* intermetallic CaRuPd₂Ga₄ (R3̄m), neutral Ga antisite on the Pd site (Ga_Pd), 32-atom host supercell, chemical potentials taken from the elemental phases: HSE06 (remark: doubtful: it includes the strain energy of another functional's geometry) ΔEf 1.10 eV
* Cr₃B₂ (chromium boride) (P4/mbm), (101) slab, 8.9 Å thick layer: LDA N(E) within ~0.2 eV of EF 0.897 states/eV per atom
* YGeS (P4/nmm): vdW-DF-cx N(E) within ~0.2 eV of EF 0.347 states/eV per atom
* intermetallic La₂RuZn₄(100) (P4/nmm), 3.5 Å thick layer: PBEsol vacuum work function 3.85 eV
* intermetallic Ti₂Ni₃Cu₃(101̄0) (R32), 3.9 Å thick layer: HSE06 (remark: doubtful: it includes the strain energy of another functional's geometry) E_surf 2.01 J/m²
* intermetallic ScCuZnAl (F4̄3m), substitutional Ti on the Sc site (Ti_Sc), 1 of 8 replaced: SOGGA N(E) within ~0.4 eV of EF 0.323 states/eV per atom
* Mg₆GaO₈ (magnesium gallium oxide) (Fm3̄m): HSE06 N(E) within ~0.4 eV of EF 0.359 states/eV per atom
* LaBiO3 (Pnma): MACE-MPA-0 (machine-learned potential) polycrystalline shear modulus in the Voigt-Reuss-Hill approximation 31.51 GPa, Hill-averaged Young's modulus 84.14 GPa, Hill-averaged Poisson ratio 0.335, longitudinal sound velocity vl (polycrystalline) 4.104 km/s, vt (polycrystal) 2.043 km/s, Debye temperature ΘD from the average sound velocity 263.3 K
* intermetallic MnCo₃Ga₄(110) (P4/mmm), 3.9 Å thick layer: r2SCAN vacuum work function 4.54 eV
* ScAgTe₂O₈ (Cmmm): PBEsol polycrystalline shear modulus in the Voigt-Reuss-Hill approximation 51.22 GPa, Hill-averaged Young's modulus 137.5 GPa, Hill-averaged Poisson ratio 0.342, longitudinal sound velocity vl (polycrystalline) 6.020 km/s, vt (polycrystal) 2.948 km/s, Debye temperature ΘD from the average sound velocity 423.8 K
* ThSiSe (I4/mmm), substitutional Sb on the Si site (Sb_Si), 1 of 10 replaced: r2SCAN+rVV10 N(E) within ~0.4 eV of EF 0.203 states/eV per atom
* In3Al2N5 (I-4m2), neutral N vacancy (site 2 of 3), 50-atom cell, from the pure elements: HSE06 (remark: doubtful: it includes the strain energy of another functional's geometry) ΔEf 2.99 eV
* AgZnGaS₃ (silver zinc gallium sulfide) (Cm), (010) slab, 3.8 Å thick layer: LDA CBM depth below vacuum 3.80 eV
* IrRh2 (I41/amd), (001) surface, 17.1 Å film: HSE06 vacuum work function 5.51 eV
* Ba₂Pt₄NiGe₃ (barium platinum nickel germanide) (P4̄m2), neutral Pt vacancy (V_Pt) (site 2 of 3), 30-atom host supercell, chemical potentials taken from the elemental phases: MACE-MPA-0 (machine-learned potential) ΔEf 1.17 eV
* half-Heusler TiRhSb(110) (F4̄3m), 4.3 Å thick layer: r2SCAN+D3(BJ)-ATM E_surf 1.78 J/m²
* CaRh3Ga2 (P6/mmm): LDA N(E) within ~0.4 eV of EF 0.611 states/eV per atom
* Ta₂V₂C₃ (tantalum vanadium carbide) (C2/m), (001) slab, 14.9 Å thick layer: r2SCAN+SOC (remark: doubtful: it includes the strain energy of another functional's geometry) E_surf 2.41 J/m²
* tugtupite (Na₄BeAlSi₄O₁₂Cl): HSE06 calculated widest band gap in the vicinity of the Fermi level 6.404 eV, calculated E_LUMO − E_HOMO 6.404 eV
* CoCuInBi (Pmc21), (110) surface, 6.4 Å film: BEEF-vdW calculated band-gap energy 0.00 eV
* intermetallic Ti₃PdNi₂(101) (P4/mmm), 10.8 Å thick layer: HSE06 N(E) within ~0.2 eV of EF 0.582 states/eV per atom
* Hf₂Te (hafnium telluride) (C2/m), (100) slab, 22.6 Å thick layer: PBEsol vacuum work function 4.03 eV
* intermetallic TiIrRhAl (Imm2): r2SCAN Debye temperature ΘD from the average sound velocity 454.3 K
* 1T-NbTe₂, substitutional Zr on the Nb site (Zr_Nb), 1 of 9 replaced: HISS N(E) within ~0.4 eV of EF 0.459 states/eV per atom
* BiNiF₆ (bismuth nickel fluoride) (R3̄): LDA (remark: doubtful) electron spin polarization in an energy window around EF -42.10 %
* vysotskite (PdS) (P42/m), Zr substituting for Pd (site 3 of 3), 1 in 16: MACE-MPA-0 (machine-learned potential) substitution energy E_sub -2.29 eV
* In₂Ga₂N₃As(112̄0) (P3m1), 7.1 Å thick layer: HSE06 ionisation energy 5.34 eV
* AgAsO₃(112̄0) (R3̄), 9.8 Å thick layer: PBEsol E_surf 0.49 J/m²
* anatase (TiO₂), substitutional Lu on the Ti site (Lu_Ti), 1 of 10 replaced: PBEsol cell parameter a 3.807 Å, c-axis lattice parameter 9.702 Å, average distance from the dopant site to its 6 nearest neighbors 2.138 Å, change in average atomic volume 3.598 %
* intermetallic CrPd₄, thin film exposing the (001) face, around 8 Å in thickness: r2SCAN (remark: not the ground state) N(E) within ~0.2 eV of EF 1.047 states/eV per atom, electron spin polarization in an energy window around EF 62.51 %, largest atomic spin magnetic moment 3.710 μB
* ordered Ga₀.₆Al₀.₄P(100) (C2), 4.3 Å thick layer: HSE06 mean distance to the closest neighbouring atom 2.403 Å, vertical distance between the film's topmost and bottommost nuclei 5.039 Å, shortest nearest-neighbor distance 2.268 Å
* HfCuGe₂ (hafnium copper germanide) (P4/nmm), (100) slab, 9.4 Å thick layer: LDA (remark: doubtful: it includes the strain energy of another functional's geometry) E_surf 2.00 J/m²